Computed values

HSE06 (partly with r2SCAN force constants) + T-matrix predicts that the Li<sub>C</sub> defect in 4H-silicon carbide (P6<sub>3</sub>mc) (polytype 4H, site C(k), defect charge -1, Li off-site after relaxation, similar to interstitial + adjacent vacancy) (remark: not checked against measurements; the defect's scattering is probably a little low; a charged defect's resonance can depend on the cell's size; from a small supercell, whose images affect the defect strongly) has a lowest resonant phonon-scattering frequency (sharp or broad, from the scattering phase shifts) of 6.9 THz.

PBEsol (partly with r2SCAN force constants) + T-matrix gives the B<sub>Mg</sub> defect in magnesium oxide (MgO) (q = +1, with off-site relaxation of the boron atom) (remark: not checked against measurements; the defect's scattering is probably a little low; a charged defect's resonance can depend on the cell's size) a lowest resonant phonon-scattering frequency (sharp or broad, from the scattering phase shifts) of 6.3 THz.

HSE06 (partly with r2SCAN force constants) + T-matrix predicts that the La<sub>Hf</sub> defect in baddeleyite-type hafnia (charge state -1) (remark: not checked against measurements; the defect's scattering is probably a little low; a charged defect's resonance can depend on the cell's size; the host's anharmonic force constants fit less well than usual) has a lowest resonant phonon-scattering frequency (sharp or broad, from the scattering phase shifts) of 3.0 THz.

r2SCAN + T-matrix predicts that the Sb<sub>Ga</sub> defect in gallium arsenide (GaAs) (charge-neutral) (remark: not checked against measurements; rough, as its electronic state depends on the k-points) has a lowest resonant phonon-scattering frequency (sharp or broad, from the scattering phase shifts) of 0.87 THz.